{"formula": "Ta", "sg": "P42/mnm", "case": "Li(i) diffusion", "xc": "r²SCAN", "remark": "not checked against measurements", "dissolution energy of Li at the rate-limiting saddle point (reference: bulk lithium) [eV]": 3.82}
{"formula": "ordered inverse spinel Zn2SnO4", "sg": "P4122", "case": "interstitial nitrogen atom", "xc": "G0W0 from r2SCAN + r2SCAN relaxation energies", "remark": "a lower state may be missing; a charge may not be stable; the host's gap may be too narrow; not converged with the cell's size; not checked against measurements", "transition level ε(0/-) measured from the VBM [eV]": 3.40}
{"formula": "solid Ti(C15H39N4Si3)(Me) (C15H39N4Si3 has SMILES C[Si](C)(C)[N-]CCN(CC[N-][Si](C)(C)C)CC[N-][Si](C)(C)C)", "case": "molecular crystal, space group Pbca, 8 formula units per primitive cell, hypothetical packing copied from the Zr analogue", "xc": "r2SCAN-D4//rev-vdW-DF2", "remark": "the same calculation in rev-vdW-DF2 missed its lab check on differences between like compounds", "electronic sublimation energy (no vibrational corrections) [kJ/mol]": 106.2, "latent heat of sublimation at 298 K, estimated by subtracting 2RT from the static energy [kJ/mol]": 101.2, "DFT-D4 dispersion term in the electronic sublimation energy [kJ/mol]": 79.7}
{"formula": "the aqueous cleavage of the Si-N bond of Si(NH2)2(OH)-NHSiH3 (a cluster model of silicon nitride) by H3PO4", "case": "3 further explicit waters, etchant at 1 mol/L, associative path", "xc": "B3LYP-D4/C-PCM", "remark": "this method missed its lab check; probably overstates the barrier, as another protonated group would leave first; ωB97M-V's Si-N barriers are far below those from measured etch rates", "Gibbs free energy increase at 25 °C between the two points that define the ωB97M-V barrier [kJ/mol]": 72.1}
{"formula": "pristine p(2×2)-reconstructed Ge(100) with buckled dimers", "case": "N atom (bonded to 2 C and Ti, and to Ge of the surface; one of 2 alike) of intact adsorbed Ti(NMe2)4, adsorbate coverage of 0.78 per nm²", "xc": "PBEsol ΔSCF on r2SCAN+rVV10 geometries", "remark": "its lab check passed, but had no case like this", "N 1s binding energy (referenced to the vacuum level of the adsorbate-free surface, calibrated to one measured line) [eV]": 403.71}
{"formula": "amorphous oxide of Ga and Zn in the atomic ratio 1:1", "case": "O atom (bonded to 2 Ga and 1 Zn at 1.84 to 1.91 Å), quenched structure 5, no defects", "xc": "r²SCAN", "remark": "such values missed their lab check; a learned potential made the glass", "¹⁷O QCC (C_Q) [MHz]": 5.97, "η_Q": 0.12}
{"formula": "amorphous SiBCN network in which 8% of the atoms are hydrogen (simulation cell Si28B24N54C8H10)", "case": "reaction B-N + CH3OH → B-OCH3 + H-N of one molecule with one B-N bond, at a 1.44 Å bond chosen as representative, where the B under attack is bound to 2 N and 1 C and the departing N to 2 B and 1 Si, that N having back bonds at 117° and 121° to the bond", "xc": "r2SCAN on r2SCAN+rVV10 geometries", "remark": "barely checked against measurements; the glass is a bond-switching model; other bonds change too; this glass's gap and easiest reactions may be those of defects; probably about 0.2 eV too low, to judge by coupled cluster on molecules; the attacked bond doesn't fully break", "activation barrier ΔE‡ referenced to the molecule's most stable precursor state at the bond [eV]": 1.81}
{"formula": "alpha-quartz SiO2", "sg": "P3221", "case": "phosphorus-hydrogen pair (P(Si)–H(i)), μ_tot(q = -1) = 1 μB, μ_tot(q = -2) = 0 μB, q = -2 in a metastable atomic configuration", "xc": "r²SCAN", "remark": "one charge is never the lowest (negative U); the pair isn't bound at some charges; such energies were too low in their lab check", "vertical excitation energy from the defect level to the CBM, initial charge state -2 [eV]": 2.42, "vertical transition energy for radiative hole capture, initial charge state -2 [eV]": 4.19}
{"formula": "the reaction Ru(EtCp)2* → Ru(cyclo[C(CHCH3)CHCHCHCH])(EtCp)* + H* on Ru(0001) precovered with 7.5 CO per nm²", "case": "1.59 nm² cell", "xc": "rev-vdW-DF2", "TS C···H distance (bond cleavage) [Å]": 1.52, "imaginary frequency of the transition state (magnitude, rigid slab) [cm⁻¹]": 862, "net Bader charge on the adsorbate in the activated complex [e]": 0.30, "ZPE correction to the forward barrier [eV]": -0.13}
{"formula": "oxygen-vacancy–sulfur complex near the interface of an amorphous Al2O3 film on amorphous InGaZnO4", "case": "0.7 Å from interface 2 on the amorphous InGaZnO4 side", "xc": "r²SCAN", "remark": "one site in one model; shallow levels aren't counted; the passivant doesn't stay bonded at the defect; includes a wider rearrangement of the stack; a more oxidized form may be more stable; its depth differs with its charge", "lowest-formation-energy charge state with the Fermi level at the valence band edge of amorphous InGaZnO4 [e]": 6}
{"formula": "HfZrO4", "sg": "Pc", "case": "N on O's site next to Si on Hf's site, polar orthorhombic phase, Hf and Zr in alternate (001) planes, charge 0, spin 1/2, on the O site with 2 Hf and 1 Zr at a mean 2.11 Å, about C1 symmetry, nucleus: Zr with 6 O at 2.11 to 2.31 Å and 1 N at 2.32 Å, 2.32 Å from the atom with the most spin", "xc": "HSE", "remark": "this charge is never the stable one; the isotropic part lacks core polarization", "anisotropic component (A∥ − A_iso)/2 of the ⁹¹Zr hyperfine tensor [MHz]": 0.49}
{"formula": "cyclo[C(CHCH2)CHCHCHCH]* → cyclo[C(CHCH)CHCHCHCH]* + H* step on NiSi(010) (mixed Ni/Si termination, axes b < a < c)", "xc": "rev-vdW-DF2", "TS C···H distance (bond cleavage) [Å]": 1.75, "imaginary frequency of the transition state (magnitude, rigid slab) [cm⁻¹]": 934, "net Bader charge on the adsorbate in the activated complex [e]": -2.14, "ZPE correction to the forward barrier [eV]": -0.19}
{"formula": "orthorhombic Pca2₁ Hf0.5Zr0.5O2", "case": "(011)-oriented film at +1% epitaxial strain, biaxial, one Hf16Zr16O64 special quasirandom structure, uniform switching in which polar layers become spacers and vice versa", "xc": "GGA-PBEsol", "remark": "not checked against measurements", "ferroelectric switching barrier [meV per formula unit]": 63.2, "half of the polarisation reversal 2P_s along the c-axis [μC/cm2]": 52.1}
{"formula": "rhombohedral perovskite LaAlO3", "case": "interstitial carbon atom", "xc": "HSE", "remark": "r2SCAN misplaces the host's 4f levels; a lower state may be missing; the host's gap may be too narrow; this method missed its lab check", "transition level ε(-/2-) measured from the VBM [eV]": 4.04, "transition level ε(-/2-) measured down from the CBM [eV]": 1.44}
{"formula": "Si2CN4", "sg": "Aea2", "case": "W on C's site", "xc": "HSE", "remark": "a further charge may be stable", "highest thermodynamically stable charge state [e]": 2}
{"formula": "diamond cubic Si", "sg": "Fd-3m", "case": "Te on Si's site next to interstitial F, charge 0, spin 1/2, about C3v symmetry, nucleus: Si with 3 Si at 2.34 Å and 1 Te at 2.61 Å, with the most spin, mean of 3 alike", "xc": "HSE", "remark": "the cell is far too small for this state; sensitive to the k-mesh; the isotropic part lacks core polarization", "isotropic hyperfine interaction with the ²⁹Si nucleus [MHz]": -7.64, "b(²⁹Si) (A∥ = a + 2b) [MHz]": -6.19}
{"formula": "Al2 Au1", "sg": "Fm-3m", "case": "interstitial helium atom, most favorable position, He surrounded by 8 Al and 6 Au atoms", "xc": "r²SCAN", "smallest ħω of the three localized He modes in a rigid host lattice [meV]": 60, "ħω_2 of He in the frozen host (ω_1 ≤ ω_2 ≤ ω_3) [meV]": 60, "vibrational quantum hν of He in a rigid host (stiffest of three modes) [meV]": 60}
{"formula": "interstitial Cl in amorphous In-Zn-O with an In/Zn atomic ratio of 1/5", "case": "site-averaged", "xc": "HSE", "remark": "a learned potential made the glass; not checked against measurements; a lower hop is often missed; one hop doesn't show how mobile it is", "minimum migration barrier for a single Cl hop in the -1 charge state [eV]": 1.42}
{"formula": "β-Si3N4(0001) with 6.0 F and 6.0 NH per nm²", "case": "recoil ejection of H from the surface, kick 50° from the outward normal at a random open azimuth to the H atom, which has 1 H-N bond to the surface and lies 0.45 Å below the highest atom, 1.50 nm² cell at 0 K", "xc": "HSE06 on r2SCAN geometries", "remark": "not checked against measurements", "energy to remove a neutral H atom to infinity without relaxation [eV]": 5.13}
{"formula": "interface-adjacent H interstitial at the coherent Al0.5Ga0.5N/GaN(0001) heterointerface", "case": "6.3 Å deep on the Al0.5Ga0.5N side of interface 1 with Ga-polar (0001) GaN, q = +1: 1 Ga + 1 N neighbours, q = -1: 2 Al + 1 Ga neighbours", "xc": "TASK", "remark": "one site in one model; a metastable level in HSE06; the H stays a proton, with its electrons on the stack's own atoms; its depth differs with its charge; the same calculation in HSE06 missed its lab check", "E_t − E_v (0/-1), GaN [eV]": 1.24}
{"formula": "cyclo[C(CH2CH2)CHCHCHCH]_ad + O_ad → cyclo[C(CH2CH)CHCHCHCH]_ad + OH_ad on the (100) surface of Ir", "xc": "harmonic transition-state theory on optB88-vdW//rev-vdW-DF2", "remark": "the same calculation in rev-vdW-DF2 missed its lab check on barriers", "log10 of the reverse rate coefficient in s⁻¹ per surface site at 300 °C, for unit coverages of the reacting species": 3.2}
{"formula": "P_Ta substitutional defect in amorphous Ru37Ta37N26", "case": "site-averaged", "xc": "RPBE on r2SCAN geometries", "remark": "not checked against measurements; a learned potential made the glass; only 1 site gave a value; sites were chosen for an easy hop of the host's atom", "E_b(solute–V_Ta), neighbouring pair, positive for attraction [eV]": -0.04, "E_m into a neighbouring V_Ta [eV]": 1.43}
{"formula": "adsorbed (CH3)3Ga on a bare ZrN(100) surface", "case": "non-dissociative adsorption, θ = 0.73 nm⁻²", "xc": "r2SCAN+rVV10", "closest bonding distance of adsorbate C to surface Zr [Å]": 2.71, "closest bonding distance of adsorbate Ga to surface N [Å]": 2.04, "largest change in d(Ga–C) from the free to the adsorbed molecule [Å]": 0.083, "largest change in d(C–H) from the free to the adsorbed molecule [Å]": 0.011}
{"formula": "θ-Al2O3", "case": "hafnium-magnesium pair (Hf(Al)–Mg(Al)), charge -1, spin 1/2, on the Al site with 6 O at a mean 1.93 Å and the Al site with 6 O at a mean 1.93 Å, about C1 symmetry, nucleus: Al with 6 O at 1.80 to 1.98 Å, 3.06 Å from the atom with the most spin", "xc": "HSE", "remark": "the isotropic part lacks core polarization", "a_iso(²⁷Al) [MHz]": 65.7, "²⁷Al dipolar hyperfine coupling b (A_∥ = a_iso + 2b) [MHz]": 1.69}
{"formula": "fluorinated anatase TiO2(101) surface bearing 10.3 F per nm²", "case": "reaction Ti(NH3)2* + 4 F* → Ti vacancy + TiF4(NH3)2(g) at a top Ti atom (originally bonded to 4 O and 2 F), 1.16 nm² slab cell", "xc": "HSE06-D3(BJ)//r2SCAN+rVV10", "remark": "not checked against measurements; a state may be metastable", "energy cost of releasing the etch product from the surface into the gas phase [eV]": 3.52}
{"formula": "B4 ZnO", "case": "substitutional vanadium impurity at the zinc site, net magnetization 0 μB (q = +3), 1 μB (q = +2)", "xc": "r²SCAN", "remark": "this method missed its lab check", "transition level ε(3+/2+) measured from the VBM [eV]": 0.22, "transition level ε(3+/2+) measured down from the CBM [eV]": 1.04}
{"formula": "bare Re(0001)", "case": "ordered monolayer of the carboxylic acid C19H38O2 (R-COOH → RCOO* + ½ H2, R = octadecyl), 4.36 molecules per nm², 2 per cell", "xc": "optB88-vdW on rev-vdW-DF2 geometries", "remark": "this kind of calculation missed its lab check; such changes were mostly too negative; noisy by about 0.05 eV", "ΔWF upon coating [eV]": -1.63}
{"formula": "H interstitial near the o-Hf0.5Zr0.5O2(100)/a-Al2O3 interface", "case": "depth of 5.4 Å in amorphous Al2O3 from interface 2, 1 O neighbor(s) in charge state +1, 2 Al neighbor(s) in charge state -1", "xc": "r²SCAN", "remark": "one site in one model; shallow levels aren't counted; its depth differs with its charge", "stable charge state with the Fermi level at the VBM of orthorhombic Hf0.5Zr0.5O2 [e]": 1, "equilibrium defect charge state for E_F at the orthorhombic Hf0.5Zr0.5O2 CBM [e]": -1}
{"formula": "glassy Ga2O3", "case": "O atom (bonded to 3 Ga at 1.86 to 2.02 Å), quenched structure 8, no defects", "xc": "HSE06 on r2SCAN geometries", "remark": "such values missed their lab check; a learned potential made the glass", "¹⁷O QCC (C_Q) [MHz]": 5.10}
{"formula": "excess carbon atom in a-Al60Ti40", "case": "mean of the supercells, without zero-point correction", "xc": "PBEsol on rescaled r2SCAN geometries", "remark": "not checked against measurements; for H in metallic glasses such barriers are mostly above the measured ones; a learned potential made the glass", "activation energy for carbon permeation per atom, relative to diamond [eV]": 0.92, "E_a for diffusion [eV]": 2.04}
{"formula": "cluster of 4 gold atoms on hydroxylated monoclinic HfO2(-111) with terminal and bridging OH densities of 2.3 and 2.3 per nm²", "case": "lowest-energy isomer identified, without surface reaction", "xc": "GGA-PBEsol", "remark": "the same calculation in r2SCAN+rVV10 missed its lab check", "binding energy per atom relative to isolated adatoms (positive = bound) [eV]": 1.56, "binding energy of one atom to the rest of the adsorbed cluster, relative to an isolated adatom (positive if bound) [eV]": 2.70, "energy per atom relative to the bulk metal [eV]": 1.15, "cluster binding energy per atom with respect to atoms in vacuum (> 0 if bound) [eV]": 2.58, "E_frag (2 + 2 atoms, fragments adsorbed) [eV]": 0.76}
{"formula": "Mo(100) surface carrying 7.6 adsorbed hydrogen atoms per nm², with no termination before adsorption", "case": "0.79 nm² slab cell", "xc": "r2SCAN+rVV10", "remark": "r2SCAN+rVV10's magnetism here may be an artefact", "pre-modification mean Bader charge of surface Mo that becomes bonded to 1 added H [e]": -0.10, "post-modification mean Bader charge of surface Mo bound to 1 added H [e]": 0.16, "pre-modification average Mo–Mo back-bond distance (bonds that remain unbroken) at surface Mo sites that bind 1 added H [Å]": 2.713, "average backbond length to Mo after the modification for surface Mo bound to 1 of the added H (intact backbonds only) [Å]": 2.798}